DFT results

Cu diffusion within the Σ5 symmetric tilt grain boundary with (310) boundary plane and [001] tilt axis in fcc Rh was studied in RPBE (remark: the same calculation in r2SCAN missed its lab check), where its Em(Cu_Rh–V_Rh) along [001] equals 0.79 eV and its Em(Cu_Rh–V_Rh) along [1-30] equals 0.84 eV.